First-principles data

a-InGaZnO (In:Ga:Zn = 1:1:4), Ga atom (neighbours O at 1.82, 1.83 and 1.85 Å; H at 1.68 Å; nearest metal Zn at 2.91 Å; 1.68 Å from the defect) at an O vacancy holding one H (charge +1; as H on metal; the missing O was bonded to 1 Ga and 2 Zn; nearest metals Ga at 1.7 Å, Zn at 1.9 Å, Zn at 2.9 Å, Ga at 3.4 Å and Zn at 3.4 Å) by r²SCAN ΔSCF (remark: not checked against measurements; a learned potential made the glass; without the cell's charged background, about 0.2 eV higher per unit of positive charge) -> ΔE_B(Ga 2p) with respect to the pristine-film Ga average 0.59 eV
amorphous SiO2 with a surface Si-CH3 density of 4.1 nm⁻², C atom (in a molecule with no bond to the surface; bonded to 3 H and C; one of 3 alike) of intact adsorbed dicobalt hexacarbonyl tert-butylacetylene, areal coverage of 0.69 per square nanometer by r²SCAN+rVV10 (remark: one small patch, and a learned potential made the glass) -> interatomic distance between bonded C and H atoms 1.09 Å, carbon–carbon bond length 1.54 Å, z − z(top heavy atom of the adsorbate-free surface) 1.9 Å
gaseous SiMe(OMe)3 by PBE0-D3(BJ) -> Si-L bond length (L bound through C) 1.848 Å, shortest Si-O bond length (center to ligand) 1.631 Å, upper end of the range of central Si to ligand O distances 1.642 Å, intrinsic atomic orbital partial charge on the central silicon 1.70 e, q(Si) of the central atom from Bader analysis 3.17 e
4H-silicon carbide, Gd-on-Si substitution, lattice site of multiplicity 2 and Wyckoff letter a, bonded to 4 C, bond lengths averaging 1.88 Å by DD-RSH-CAM -> d_NN(Gd–C) at q = +1 2.25 Å, gadolinium displacement from the lattice site in the +1 charge state 0.24 Å, d_NN(Gd–C) at q = 0 2.23 Å, gadolinium displacement from the lattice site in the 0 charge state 0.18 Å, d_NN(Gd–C) at q = -1 2.24 Å, gadolinium displacement from the lattice site in the -1 charge state 0.06 Å
clean Au(111), ordered monolayer of the thiol C12H26S (R-SH → RS* + ½ H2, R = dodecyl), Γ = 4.58 molecules nm⁻², 1/cell by BEEF-vdW on rev-vdW-DF2 geometries (remark: not checked against measurements; without the metal adatoms that real thiolates bind; without the herringbone reconstruction) -> ΔE_rxn per molecule (vs uncoated surface + gas, negative if favourable) -0.83 eV
O3 adsorbate on the Ti-terminated face of bare TiN(111), coverage 1.08 per nm², reacted: split into 3 × O (on Ti), 2 O-O bonds opened by r²SCAN+rVV10 (remark: may include a change of the slab's magnetic state; the slab's magnetism is unchecked; the slab's magnetism is probably much exaggerated) -> E_c^nl contribution to E_ads -0.23 eV
diamond cubic silicon (Fd-3m), Sn–Zn complex (Sn_Si–Zn_Si), charge -1, spin 1/2, about C3v symmetry, nucleus: Si with 4 Si at 2.35 to 2.36 Å, 3.91 Å from the atom with the most spin, mean of 3 alike by HSE06 (remark: the isotropic part lacks core polarization) -> smallest-magnitude principal value of the ²⁹Si hyperfine tensor -11.4 MHz, median-magnitude eigenvalue of A(²⁹Si) -12.0 MHz, ²⁹Si A-tensor eigenvalue of greatest magnitude -22.9 MHz
dissociative electron attachment to gas-phase PdOBr yielding PdO⁻ + Br by B2GP-PLYP-D3(BJ)//ωB97X-D3(BJ) (remark: not checked against measurements; spin-contaminated) -> thermochemical threshold at 0 K 1.25 eV
gas-phase dissociation Zr(NH2)(NMe2)⁻ → Zr(NMe2) + NH2⁻ by ωB97M-V//ωB97X-D3(BJ) (remark: not checked against measurements; a ground state's spin is unsure) -> energy change on dissociation at 0 K 4.03 eV
B2 nickel monoaluminide, Cd-on-Ni substitution by RPBE (remark: not checked against measurements) -> V_rel 12.3 Å3, rate of change of formation energy with (001) in-plane biaxial tensile strain -79 meV/%, ∂E_form/∂ε for [100] uniaxial loading with free lateral relaxation, tensile strain positive -24 meV/%
Ru (P63/mmc), Ti on Ru's site at the prismatic ⟨a⟩ edge dislocation, Burgers vector 1/3⟨11-20⟩, line along [0001], glide plane (1-100), one defect per 8.5 Å of line by PBEsol (remark: the same calculation in r2SCAN missed its lab check in other metals) -> binding energy to the dislocation (positive = attractive) 1.15 eV
amorphous HfO2 with 6.7 OH/nm², reaction Ru(C6H6)(chd) → Ru(C6H6)* + chd (Ru(C6H6)(chd) = (benzene)(1,3-cyclohexadiene)ruthenium), supercell area of 1.19 nm² by rev-vdW-DF2//r²SCAN+rVV10 (remark: not checked against measurements; one patch of a glass that a learned potential made) -> energy of the adsorbed products relative to the separated reactants 1.33 eV, reaction energy from the separated reactants to the separated products 1.95 eV, desorption energy of the gaseous by-product 0.62 eV